Calculated properties

Ba2SrLa4O9 (space group R3) | GGA-PBEsol | mean electronic relative permittivity: 4.304 | long-wavelength refractive index (mean over directions): 2.075 | birefringence (extraordinary less ordinary index): -0.020
SrAgSCl (space group P4/nmm), -1.2% uniaxial strain parallel to [001] | AK13 | mean electronic relative permittivity: 4.427 | long-wavelength refractive index (mean over directions): 2.104
KIn₂TaSe₄ (space group I4̄2m) | r2SCAN+D3(BJ) | mean electronic relative permittivity: 7.179 | long-wavelength refractive index (mean over directions): 2.679
Al₄Si₄AsP₃ (space group Cm) | GGA-PBEsol (remark: doubtful) | mean electronic relative permittivity: 10.43 | long-wavelength refractive index (mean over directions): 3.229